First-principles data

Compound & Symmetry & Method & Theoretical band gap [eV] \\
\hline
ZnZr2WO8 & I-42m & DFT-PBEsol & 2.08 \\